Computed values

Calculations on neutral Al_In in AlInCu2O4 [#166] (32-atom cell, from the pure elements) with SCAN (remark: doubtful: it includes the strain energy of another functional's geometry) yield a defect formation energy of -4.28 eV.
Calculations on a neutral Sn interstitial in Ge3Sn [P-4m2] (32-atom cell, Sn-rich) with PET-OMAD-S (machine-learned potential) yield a defect formation energy of 2.45 eV.